DFT results

At the MACE-MPA-0 (machine-learned potential) level, cubic AgPdHf₂ in Fm3̄m shows a bulk modulus of 121 GPa. At the DFT (PBEsol) level, monoclinic SnSrBa₂Se₃S in Pm shows a bulk modulus of 44 GPa. According to SevenNet-0 (machine-learned potential), orthorhombic Zn₃CaS₄ in Amm2 (remark: doubtful: the cell is unstable against strain in DFT) has a bulk modulus of 60 GPa. According to r2SCAN meta-GGA, orthorhombic In₃P₂As in Imm2 has a bulk modulus of 64 GPa. According to DFT (PBEsol), tetragonal ordered Hf₀.₅Ti₀.₅Mo in P4/mmm has a bulk modulus of 176 GPa. At the DFT (PBEsol) level, rhombohedral Be₃Hg₂S₄Se in R3m shows a bulk modulus of 71 GPa. According to SevenNet-0 (machine-learned potential), In2Al3As2Sb3 in R3m has a bulk modulus of 47 GPa. According to DFT (PBEsol), SrMgGe in Pnma has a bulk modulus of 44 GPa. According to MACE-MPA-0 (machine-learned potential), tetragonal InBaLiSb₂ in I4̄m2 has a bulk modulus of 27 GPa. At the MACE-MPA-0 (machine-learned potential) level, cubic V₄WNb in F4̄3m shows a bulk modulus of 214 GPa. According to DFT (PBEsol), Cu3TaS3Te in R3m has a bulk modulus of 45 GPa. At the PET-OMat-S (machine-learned potential) level, monoclinic TiTa₂GeSi₅ in C2 shows a bulk modulus of 162 GPa. According to PET-MAD-S 1.6 (machine-learned potential), rhombohedral IrRu₄Ti₃ in R3̄m has a bulk modulus of 198 GPa. At the PET-OMAD-S (machine-learned potential) level, monoclinic ordered Zr₀.₅Ti₀.₅Zn₅ in C2/m shows a bulk modulus of 98 GPa. According to SevenNet-0+D3(BJ) (machine-learned potential), rhombohedral ZrTeHI in R3m has a bulk modulus of 34 GPa. At the PET-MAD-S 1.6 (machine-learned potential) level, hexagonal Mo₃Zr₂N₅ in P6̄m2 shows a bulk modulus of 248 GPa. According to PET-OMat-S (machine-learned potential), RhCo3Zn4 in P4/mmm has a bulk modulus of 152 GPa. According to PET-OMAD-S (machine-learned potential), Zn5S4Se in I-4 has a bulk modulus of 73 GPa. According to DFT (PBEsol), hexagonal AlCuTi₄N₂ in P6̄m2 has a bulk modulus of 167 GPa. At the SevenNet-l3i5 (machine-learned potential) level, Sc2Mn2CoNi3 in Fmmm (remark: doubtful: it relaxed to a cell whose proportions differ from the given one's by over 8%) shows a bulk modulus of 133 GPa. According to MACE-MPA-0 (machine-learned potential), triclinic ordered ZnSiPSb₀.₅As₀.₅ in P1 has a bulk modulus of 73 GPa. At the PET-OMAD-S (machine-learned potential) level, cubic Pd₄Sc₃Li in Im3̄m shows a bulk modulus of 102 GPa. At the PET-OMat-S (machine-learned potential) level, orthorhombic Nb₂TiCN₂ in Amm2 shows a bulk modulus of 265 GPa. At the DFT (PBEsol) level, tetragonal NiSc₂Mg in P4/mmm shows a bulk modulus of 65 GPa. At the PET-MAD-S 1.6+D3(BJ) (machine-learned potential) level, Cu2ZnSiSe2Te2 in Fmm2 shows a bulk modulus of 63 GPa. According to PET-MAD-S 1.6 (machine-learned potential), monoclinic Mo₃Nb₅C₄ in Cm has a bulk modulus of 226 GPa. According to DFT (PBEsol), tetragonal Ga₃PtSr in I4mm has a bulk modulus of 78 GPa. According to PET-OMat-S (machine-learned potential), orthorhombic PtW₅ in Cmmm has a bulk modulus of 284 GPa. According to DFT (PBEsol), orthorhombic W₂Ta₂CN₃ in Pmm2 has a bulk modulus of 376 GPa. According to DFT (PBEsol), tetragonal Zn₂AuTi₃ in P4mm has a bulk modulus of 136 GPa. At the PET-OMat-S (machine-learned potential) level, Al3BN2Sb2 in Cm shows a bulk modulus of 89 GPa. At the PET-MAD-S 1.6 (machine-learned potential) level, orthorhombic In₂B₃As₂Sb₃ in Imm2 shows a bulk modulus of 73 GPa.